Compound	System	Theory	Remark	Result
Sn_Rh at the Σ5 (310)[001] STGB of CsCl-type RhAl	solute swapped for a Rh atom 2.1 Å from the plane of the boundary, one per 0.84 nm² of boundary area	r²SCAN	not checked against measurements	segregation energy E_seg (zero: solute substituting in bulk RhAl, negative: bound) -1.54 eV
Al-site Ti at the coincidence interface of RhAl(110) on O-terminated α-quartz SiO2(0001)	1 solute per 1.25 nm², 10:6 surface unit cell match, twist angle 0°, SiO2 strain 0.9% and -1.1%	PBEsol	not checked against measurements; an idealized interface, with no sites tried inside the SiO2; the partner has distorted	ΔE_seg for the lowest-energy segregation site, bulk RhAl substitutional reference (negative = attractive) -0.79 eV